DFT results

β-Si3N4(0001) with 6.0 OH and 6.0 NH per nm², carrying the product of Ru(dmbd)(CO)3 → Ru(dmbd)(CO)2* + CO, reaction Ru(dmbd)(CO)2* + H2 → Ru(dmbd)(CO)(H2)* + CO, supercell area of 1.50 nm² / ωB97M-V//r2SCAN+rVV10 (remark: not checked against measurements; the adsorbed and transition states count from slightly different forms of the surface; the reference surface relaxed to a lower form; the slab has a lower form) / ΔE‡ (from the adsorbed state) 1.45 eV
bare TiN(100), reaction [C5H7O2]* + WCl5 → Cl* + [C5H7O2]WCl4* at a full inhibitor layer of acetylacetone (enol) (bound by Hacac → C5H7O2* + ½ H2; 3.4 per nm²), 1.78 nm² cell / rev-vdW-DF2//r2SCAN+rVV10 (remark: not checked against measurements; the adsorbed precursor is ionized, so this holds only at about one per cell) / ΔE‡ (from the adsorbed state) 2.24 eV
Si(100)-(2×1):H with one H per dimer atom, reaction Mo(MeCp)(CO)2(NO) → Mo(MeCp)(CO)(NO)* + CO (Mo(MeCp)(CO)2(NO) = dicarbonyl(methylcyclopentadienyl)(nitrosyl)molybdenum), supercell area of 1.18 nm² / r2SCAN+rVV10 (remark: this method missed its lab check on barriers) / ΔE‡ (from the adsorbed state) 1.48 eV / TS energy relative to separated reactants 0.91 eV
Si0.5Ge0.5(100)-(2×1):H (one H per dimer atom), etch step (*Ge)(*GeH)(*Si)Si(OH) + H2O(g) + H2O(g) → (*Ge)(*GeH)Si(OH)2 + *SiH + H2O(g) (H2O breaking the Si-Si back bond, with a second H2O as the proton's relay), attack on the 2.36 Å bond of Si, initial distances to O, Si, Ge and Ge of 1.66, 2.36, 2.41 and 2.47 Å respectively, 1.22 nm² slab cell / HSE06-D3(BJ)//r2SCAN+rVV10 with a ωB97M-V cluster correction (remark: r2SCAN+rVV10 missed its lab check on barriers; one random arrangement of the alloy) / intrinsic activation barrier (referenced to the adsorbed reactants) 1.68 eV / barrier height relative to the separated reactants 0.80 eV / ΔE‡_rev (adsorbed products → TS) 1.73 eV